stibnite (antimony trisulfide), La replacing Sb (La_Sb), substitutional on Wyckoff letter c (multiplicity 4), sulfur coordination number 6, mean neighbour distance 2.84 Å by DD-RSH-CAM (remark: this charge state isn't settled) -> distance from the La atom to its nearest neighbour, S (charge +2) 2.85 Å, displacement of the La atom from the lattice site (charge +2) 0.75 Å, distance from the La atom to its nearest neighbour, S (charge 0) 2.88 Å, displacement of the La atom from the lattice site (charge 0) 0.54 Å, distance from the La atom to its nearest neighbour, S (charge -2) 2.87 Å, displacement of the La atom from the lattice site (charge -2) 0.59 Å